Calculated properties

Ba2Th5S7 [I4/mmm], no spin / r²SCAN+rVV10 / atomic volume 25.2 Å3/atom
Hf3N4 (hafnium(IV) nitride) [No. 12], (1 0 1) face / r²SCAN / surface formation energy 1.44 J m⁻²
La2BeGeO6 [Fm-3m], (211) surface / r²SCAN / surface formation energy 1.05 J m⁻²
Sr2BeSb2 [I-42d] / r²SCAN+rVV10 / ΔEf -0.90 eV/atom